1. InGaZnO4 with an amorphous structure, O atom (bonded to 1 In and 2 Ga; 3.40 Å from the defect) at an O vacancy (charge +2; the missing O was bonded to 1 In and 2 Zn; nearest metals In at 2.2 Å, Zn at 2.4 Å, Zn at 2.5 Å, Ga at 2.7 Å and Ga at 2.8 Å): HSE06 on r2SCAN geometries (remark: such values missed their lab check; a learned potential made the glass) quadrupole coupling C_Q of ¹⁷O 5.69 MHz